Computed values

## Ta2ZrC2 [No. 71]
DFT (r2SCAN) results
single-crystal elastic constant C11: 435 GPa
single-crystal elastic constant C12: 87.6 GPa
single-crystal elastic constant C13: 120 GPa
single-crystal elastic constant C22: 611 GPa
single-crystal elastic constant C23: 107 GPa
single-crystal elastic constant C33: 331 GPa

## Nb3V(PO4)6 [P1]
r²SCAN+U results
single-crystal elastic constant C44: 51.5 GPa
single-crystal elastic constant C55: 51.7 GPa
single-crystal elastic constant C66: 54.8 GPa
single-crystal elastic constant C14: -14.3 GPa
single-crystal elastic constant C15: -1.9 GPa
single-crystal elastic constant C16: -1.1 GPa

## AuCa2P [No. 11]
DFT (r2SCAN) results
single-crystal elastic constant C46: -3.3 GPa

## PtLa4SeS2 [No. 10]
r²SCAN+rVV10 results
single-crystal elastic constant C46: 13.0 GPa